Calculated properties

Formula & Space group & Theory & Result \\
\hline
Zn-Al compound Zn₄Al₅ & #139 & r2SCAN & interband ε2 (0.5 eV) 75; interband ε2 (0.75 eV) 44; interband ε2 (1 eV) 17; interband ε2 (1.25 eV) 9.7; interband ε2 (1.5 eV) 8.8; interband ε2 (2 eV) 38 \\
scandium hafnium niobium nitride Sc₄Hf₃NbN₈ & #166 & r2SCAN & interband ε2 (3 eV) 2.3; interband ε2 (5 eV) 4.5 \\
Sc2Ag8Zn & C2/m & r2SCAN & interband ε2 (0.5 eV) 76; interband ε2 (0.75 eV) 44; interband ε2 (1 eV) 29; interband ε2 (1.25 eV) 20; interband ε2 (1.5 eV) 19; interband ε2 (2 eV) 14 \\
Li3PmBi2 & P-3m1 & r2SCAN & interband ε2 (3 eV) 14; interband ε2 (5 eV) 9.9 \\
barium gold germanide Ba₂Au₂Ge & #12 & r2SCAN & interband ε2 (0.5 eV) 32; interband ε2 (0.75 eV) 34; interband ε2 (1 eV) 22; interband ε2 (1.25 eV) 23; interband ε2 (1.5 eV) 20; interband ε2 (2 eV) 12 \\
TaMnRuGa & F-43m & r2SCAN & interband ε2 (0.5 eV) 48; interband ε2 (0.75 eV) 41; interband ε2 (1 eV) 25; interband ε2 (1.25 eV) 19; interband ε2 (1.5 eV) 21; interband ε2 (2 eV) 21 \\
Ti-Re-Os compound Ti₂ReOs & #225 & r2SCAN & interband ε2 (3 eV) 25; interband ε2 (5 eV) 15 \\
Ag8ZnGa2 & C2/m & r2SCAN & interband ε2 (0.5 eV) 99; interband ε2 (0.75 eV) 55; interband ε2 (1 eV) 34; interband ε2 (1.25 eV) 23; interband ε2 (1.5 eV) 17; interband ε2 (2 eV) 12 \\
Ba2AuAl3 & Fmmm & r2SCAN & interband ε2 (0.5 eV) 38; interband ε2 (0.75 eV) 27; interband ε2 (1 eV) 28; interband ε2 (1.25 eV) 23; interband ε2 (1.5 eV) 14; interband ε2 (2 eV) 5.7 \\
Zr2TcIr & Fm-3m & r2SCAN & interband ε2 (3 eV) 24; interband ε2 (5 eV) 13 \\
Hf-Au-Zn compound Hf₃Au₂Zn₄ & #12 & r2SCAN & interband ε2 (3 eV) 11; interband ε2 (5 eV) 9.8 \\
Ni-Pd compound NiPd & #51 & r2SCAN & interband ε2 (3 eV) 12; interband ε2 (5 eV) 5.3 \\
Sc-Ni-Ga compound Sc₅Ni₂Ga₅ & #12 & r2SCAN & interband ε2 (0.5 eV) 53; interband ε2 (0.75 eV) 33; interband ε2 (1 eV) 29; interband ε2 (1.25 eV) 28; interband ε2 (1.5 eV) 22; interband ε2 (2 eV) 19 \\
barium magnesium silicide BaMg₂Si₂ & #11 & r2SCAN & interband ε2 (3 eV) 21; interband ε2 (5 eV) 5.8 \\
Sc2PtZn & Fm-3m & r2SCAN & interband ε2 (0.5 eV) 65; interband ε2 (0.75 eV) 59; interband ε2 (1 eV) 26; interband ε2 (1.25 eV) 13; interband ε2 (1.5 eV) 8.4; interband ε2 (2 eV) 5.9 \\
La3Pd2Cu & P4/mmm & r2SCAN & interband ε2 (0.5 eV) 78; interband ε2 (0.75 eV) 23; interband ε2 (1 eV) 11; interband ε2 (1.25 eV) 7.3; interband ε2 (1.5 eV) 9.0; interband ε2 (2 eV) 16 \\